Computed values

With time-dependent LDA, we obtain for LiPCl6 in R-3, No. 148 an energy loss at the strongest EEL peak by time-dependent density functional theory of 22.9 eV.

Calculations on MoMn2B4 in Immm, No. 71 with PBE yield a transport spin polarization (negative if minority spins dominate) of -29 % and a squared plasma energy (ħω_p)² of the majority spin channel less that of the minority channel of -5.0 eV².